Crystal & Symmetry & Functional & εs \\
\hline
Rb₆OTe₂ & Fm-3m & r²SCAN & 8.7 \\